Simulation summary

## CaSr3Zn2 (P4mm)
BEEF-vdW results
average volume per atom: 36.5 Å^3/atom

## ScFe4Au (F-43m)
PBEsol results
near-Fermi-level density of states (DOS, window half-width ≈ 0.2 eV): 0.877 states/eV per atom
degree of spin polarisation around E_F: -34.85 %
G_VRH: 87.64 GPa
Hill-averaged Young's modulus: 223.1 GPa
elastic stiffness c11: 261.4 GPa
elastic stiffness c12: 114.4 GPa